r²SCAN+rVV10 gives polar Pca2₁ ZrO2 containing Eu on 12.5% of cation sites together with compensating O-site vacancies on 3.12% of O sites (cell and ions relaxed to zero stress, single Zr28Eu4O62 SQS cell) (remark: a more distorted form of the stress-free polar phase is lower) an effective coordination of Eu atoms of 6.9, a mean bond length around Eu of 2.343 Å, an effective coordination of Zr atoms of 6.5, a mean bond length around Zr of 2.138 Å, an effective coordination of O atoms of 3.3 and a mean bond length around O of 2.151 Å.
G0W0@ωB97X-D3(BJ)//ωB97X-D3(BJ) gives gaseous FeCl2(CO)4 (name: tetracarbonyldichloroiron) (remark: not checked against measurements) a binding energy of occupied level 1 counted down from the HOMO, degenerate levels counted once of 9.5 eV, a binding energy of occupied level 2 counted down from the HOMO, degenerate levels counted once of 10.6 eV, a binding energy of occupied level 3 counted down from the HOMO, degenerate levels counted once of 10.7 eV, a binding energy of occupied level 4 counted down from the HOMO, degenerate levels counted once of 11.4 eV, a binding energy of occupied level 5 counted down from the HOMO, degenerate levels counted once of 11.4 eV and a binding energy of occupied level 6 counted down from the HOMO, degenerate levels counted once of 12.1 eV.
B2GP-PLYP-D3(BJ)//ωB97X-D3(BJ) predicts that the gas-phase dissociative ionization e⁻ + ScH(iPr)2 → Sc(iPr)2⁺ (rearranged) + H + 2 e⁻ (remark: not checked against measurements) has a thermodynamic threshold energy at 0 K of 7.97 eV.
r²SCAN+rVV10 predicts that the band of the wag of NH2 bonded to Si (one mode per cell) at the reacting site before the step N-H* + SiMe3(NMe2) → N-SiMe3* + HNMe2 on amorphous Si3N4 surface terminated with 4.3 NH2 and 4.3 NH groups per nm² (in-plane cell area of 1.2 nm²) (remark: not checked against measurements; one small patch, and a learned potential made the glass; less sure, as it couples to atoms that were held) has an infrared band strength per cell for out-of-plane polarisation of 21 km/mol.
PBEsol (partly with r²SCAN force constants) + T-matrix and Boltzmann transport gives a Cl dopant on a P site in GaP (gallium phosphide) (1 x 10^20 uncharged defects per cm³, chlorine relaxed away from the ideal site) (remark: the same calculation in r2SCAN missed its lab check; rough, as an atom is too loosely held to be harmonic) a LTC at 300 K with the defect modelled solely by its mass difference ΔM of 96.3 W/(m K) and a κL (300 K, defect IFC perturbation only) of 22.7 W/(m K).
r²SCAN+rVV10 predicts that the band of the O-H stretch of OH bonded to Si (one mode per cell) at the reacting site after the step O-H* + (O)2Hf(C5H5)(NMe2)* → (O)3Hf(C5H5)* + HNMe2 (earlier: HfCp(NMe2)3 binds at O-H and loses NMe2 as HNMe2, then the grafted group loses NMe2 as HNMe2 to another O-H) on amorphous SiO2 with 4.1 OH/nm² (in-plane cell area of 1.5 nm²) (remark: such values missed their lab check in r2SCAN+rVV10; one small patch, and a learned potential made the glass; the product may have lower forms) has a harm. freq. of 3820 1/cm, a Morse estimate of the anharmonic vibrational wave number of 3635 1/cm and a ν̃_harm with H replaced by ²H of 2782 1/cm.
r²SCAN ΔSCF on r²SCAN+rVV10 geometries predicts that a surface Zr atom (bonded to 6 O, and to F of the adsorbate; 1.6 Å below the adsorbate-free surface's top heavy atom; one of 3 alike) beside the adsorbed product of the step WF5* → WF4* + F* (earlier: WF6 dissociates at its bond to F) on bare, unpassivated (-111) surface of the monoclinic polymorph of ZrO2 (θ = 0.75 nm⁻²) (remark: its lab check passed, but had no case like this; its calibration, in a metal, may not carry over; the product may have lower forms; less sure for a transition metal in a compound) has a binding energy Eb of the zirconium 3d5/2 level with respect to the vacuum level of the surface without adsorbates (calibrated to one measured line) of 187.04 eV.
r²SCAN+rVV10 with HSE06 band edges predicts that a Hf dopant on a Cd site in CdTe (cadmium telluride) (atoms exchanged with reservoirs of the pure elements) (remark: not checked against measurements) has a defect formation energy at mid-gap of 0.32 eV and an equilibrium charge state for a mid-gap Fermi level of 2 e.
r²SCAN+rVV10 gives Zn-Zr co-doped h-BN-like GaN (8.33% Zn, 8.33% Zr of cation sites), constrained to be planar (epitaxially strained to the (0001) plane of the wurtzite phase at -2% biaxial strain, single Ga40Zn4Zr4N48 SQS) a volume per cation of 22.68 Å^3, a c/a axial ratio of 1.661 and a mean in-plane stress (tensile positive) of -27.4 GPa.
PBEsol ΔSCF on r²SCAN+rVV10 geometries gives an F atom (bonded to In of the surface; one of 2 alike) of reacted SF6 (split into F3S (with no bond to the surface), 2 × F (on In) and F (on P)) on bare InP(110) (coverage 0.68 per nm²) (remark: not checked against measurements; other products may be lower) a F 1s binding energy minus that of F bonded to S in gaseous SF6 of -5.84 eV.
HSE06-D3(BJ)//r²SCAN+rVV10 gives the reaction O-H* + Ti(NMe2)4 → O-Ti(NMe2)3* + HNMe2 (first ligand exchange) on GaN(0001), with OH on three in four of the top Ga atoms and H2O on the rest (A = 1.05 nm² per surface cell) (remark: not checked against measurements; includes a rearrangement after desorption; other bonds change too; the polar slab has an unscreened field) a product desorption energy of -1.12 eV.
LAK on r²SCAN geometries gives an O atom (bonded to 1 In and 2 Zn; to 1 In and 3 Zn without the defect; 2.85 Å from the defect) at an O vacancy holding one H (charge -1; as H on metal; the missing O was bonded to 1 In and 3 Zn; nearest metals Zn at 1.6 Å, Zn at 1.9 Å, In at 2.1 Å, Zn at 2.5 Å and Zn at 3.1 Å) in amorphous indium zinc oxide with an atomic In:Zn ratio of 1:5 (remark: such values missed their lab check; a learned potential made the glass; it may ionize in a larger cell; metals trap two of the electrons, and in HSE06 such forms are almost never as stable as charge +1) a C_Q(¹⁷O) of 4.13 MHz.